Computed values

compound, space group, case, method, remark, substitution energy [eV]
WNiP, P31m, "substitutional sulfur impurity at the phosphorus site (3-fold site), 1 of 9 replaced", PET-OMat-S (machine-learned potential), -, 1.8
YCo2Ge2, Cmme, "substitutional palladium impurity at the cobalt site (5-fold site), 1 of 12 replaced", DFT (r2SCAN), -, -0.8
CaYRh4Ge4, Cmmm, "substitutional iridium impurity at the rhodium site, 1 of 12 replaced", r²SCAN+rVV10, -, 0.3
Zr3N4, R-3m, "P substituting for N (3-fold site), 1 in 28", DFT (r2SCAN), -, 1.9
CsZn4As3, P4/mmm, "substitutional rubidium impurity at the cesium site, 1 of 4 replaced", PET-MAD-S 1.6+D3(BJ) (machine-learned potential), -, 0.1
modified spinel Zn2SiO4, -, "substitutional manganese impurity at the silicon site, 1 of 4 replaced", DFT-PBEsol, -, 4.3
SrMgNiGa, R3m, "Ba substituting for Sr, 1 in 8", DFT (r2SCAN), -, 0.2
kyanite (Al2SiO5), -, "substitutional cadmium impurity at the aluminum site (site 2 of 4), 1 of 8 replaced", DFT (r2SCAN), doubtful, 8.2
Ca4In2O, I4_1/amd, "substitutional lead impurity at the calcium site (13-fold site), 1 of 16 replaced", SG4, doubtful: it includes the strain energy of another functional's geometry, 1.0
Sr2Pt3AgGe4, C222, "substitutional indium impurity at the germanium site (site 3 of 3), 1 of 12 replaced", DFT (r2SCAN), -, 0.0
BaPt4In6, P-6m2, "Ga substituting for In (12-fold site), 1 in 18", DFT (r2SCAN), -, 0.1
Zr4ZnGaC2, P-6m2, "Ta substituting for Zr (site 1 of 2), 1 in 16", PET-OMat-S (machine-learned potential), -, 0.2
Ti4CP2N, P-3m1, "substitutional arsenic impurity at the phosphorus site, 1 of 8 replaced", mBEEF, doubtful: it includes the strain energy of another functional's geometry, 0.5
Zr2Ta2MoC5, C2/m, "substitutional phosphorus impurity at the carbon site (next to 6 Ta), 1 of 15 replaced", r²SCAN+SOC, doubtful: it includes the strain energy of another functional's geometry, 1.4
hexagonal HfB2, -, "substitutional fluorine impurity at the boron site, 1 of 16 replaced", hybrid DFT (HSE06), -, 3.7
GaAl3PAs3, Pmm2, "substitutional mercury impurity at the gallium site, 1 of 4 replaced", DFT (r2SCAN), doubtful, 2.0
Cr3Si-type Ti3Pt, -, "substitutional gallium impurity at the titanium site, 1 of 24 replaced", DFT (r2SCAN), -, -0.1
La2W2O9, P-1, "substitutional bismuth impurity at the tungsten site (5-fold site), 1 of 4 replaced", DFT-PBEsol, doubtful: two programs disagree under PBEsol, 7.7
PtNi3Si4, P2_1/m, "substitutional tin impurity at the silicon site (next to 6 Ni and 2 Si), 1 of 16 replaced", mBEEF, doubtful: it includes the strain energy of another functional's geometry, 0.8
NbPd3Zn2, P4/mmm, "Mo substituting for Nb, 1 in 4", N12, doubtful: it includes the strain energy of another functional's geometry, 0.7
Co2FeAl, Fm-3m, "substitutional silicon impurity at the aluminum site, 1 of 8 replaced", DFT (r2SCAN), -, -0.4
Ba3AlO5, I4/mcm, "substitutional yttrium impurity at the barium site (10-fold site), 1 of 24 replaced", hybrid DFT (HSE06), -, -3.7
Zr3TaS8, R-3m, "substitutional bismuth impurity at the tantalum site, 1 of 4 replaced", r²SCAN+rVV10+SOC, -, 2.5
trirutile-type MgTa2O6, -, "substitutional cadmium impurity at the tantalum site, 1 of 8 replaced", SevenNet-l3i5 (machine-learned potential), -, 11.4